Calculations on oxygen diffusing along a symmetric Σ3 (112)[1-10] tilt grain boundary in BCC tantalum with RPBE (remark: the same calculation in r2SCAN missed its lab check) yield a segregation energy relative to the most stable site in bulk Ta (negative = favourable) of -0.31 eV.